| formula | space group | case | method | calculated band gap [eV] |
|---|---|---|---|---|
| MgZnHfTiN4 | P2/m | (001) in-plane biaxial strain of -1.2% | HSE06 hybrid DFT | 1.74 |